Simulation summary

Crystal & Symmetry & Method & Result \\
\hline
Cs2LiAuF6 & I4/mmm & r²SCAN & lattice parameter a 6.091 angstrom; unit-cell edge length c 9.426 angstrom; calculated density 5.543 g/cm3; ⟨dNN⟩ 2.133 angstrom; shortest bond length from Au to its first coordination sphere 1.940 angstrom; d_max from Au to its first coordination shell 1.940 angstrom \\
LaIrAl₆ & No. 123 & r²SCAN & lattice parameter a 4.287 angstrom; unit-cell edge length c 8.443 angstrom; calculated density 5.277 g/cm3; ⟨dNN⟩ 2.622 angstrom \\